Simulation summary

With r²SCAN with HSE06 band edges, we obtain for Sb_Sn in stannite Cu2MgSnS4 (in the growth regime where the defect forms most readily) a defect formation energy with EF halfway between the VBM and CBM of 1.06 eV.

With r²SCAN with HSE06 band edges, we obtain for V_Si in tetragonal MgHgSi2P4 [I-4, no. 82] (2d site at (0, 0.5, 0.75), at the chemical potential limit giving the lowest defect formation energy) (remark: further charges may be stable) a defect formation energy with EF halfway between the VBM and CBM of 2.29 eV.

Calculations on C_As in trigonal BaMg5As4 [P-3m1, no. 164] (2d (1/3, 2/3, z) with z = 0.39, growth limit where the defect's ΔHf is lowest) with r²SCAN with HSE06 band edges yield a defect formation energy with EF halfway between the VBM and CBM of 1.84 eV.

Calculations on Si on Al's site in InAlN2 [Pmc21] (in equilibrium with the phases into which the crystal would decompose) with r²SCAN with HSE06 band edges (remark: further charges may be stable) yield a defect formation energy with EF halfway between the VBM and CBM of -0.68 eV.

With r²SCAN+rVV10 with HSE06 band edges, we obtain for Te_Cd in rhombohedral MgCdTe2 [R3m, no. 160] (in the growth regime where the defect forms most readily) (remark: further charges may be stable) a defect formation energy with EF halfway between the VBM and CBM of 1.73 eV.

Calculations on O vacancy in Al2GeO4F2 [Pnma] (site 4c at 0.03 0.25 0.28, in the growth that favours it most) with r²SCAN with HSE06 band edges (remark: further charges may be stable) yield a defect formation energy with EF halfway between the VBM and CBM of 1.66 eV.

Calculations on H_i in B20 RuSi (in the growth regime where the defect forms most readily) with r²SCAN with HSE06 band edges (remark: further charges may be stable) yield a defect formation energy with EF halfway between the VBM and CBM of 1.48 eV.

With r²SCAN with HSE06 band edges, we obtain for F_O in tetragonal Li2CaGeO4 [I-42m, no. 121] (in the growth regime where the defect forms most readily) a defect formation energy with EF halfway between the VBM and CBM of 0.99 eV.